Crystal; Symmetry; Case; Functional; Remark; Enthalpy of formation [eV atom⁻¹]
YGeTaO6; P4_2nm, no. 102; -; SevenNet-0 (machine-learned potential); -; -2.64
BeZnTe2; Pm, no. 6; ordering with Pm symmetry, 58% of pairs unlike; AM05; doubtful: it includes the strain energy of another functional's geometry; -0.35
TaNi2Al5; I4/mmm; -; r2SCAN+rVV10; -; -0.49
Cr5NiSe8; P2/m, no. 10; -; r2SCAN meta-GGA; -; -0.74